Simulation summary

formula, system, functional, remark, core-level In 3d binding-energy shift (relative to its element's mean in the defect-free film) [eV]
"amorphous multicomponent oxide with In, Ga and Zn cations in a mole ratio of 5:1:3", "In atom (with a share of the trapped electrons; neighbours O at 2.12, 2.27, 2.29, 2.34 and 2.36 Å; nearest metal Zn at 2.84 Å; 2.01 Å from the defect) at an O vacancy (charge 0; the missing O was bonded to 3 In; nearest metals In at 2.0 Å, Zn at 2.2 Å, In at 2.4 Å, In at 2.5 Å and In at 2.9 Å)", HSE06 ΔSCF on r2SCAN geometries, not checked against measurements; a learned potential made the glass; the structure isn't a minimum in HSE06; it may ionize in a larger cell, -0.84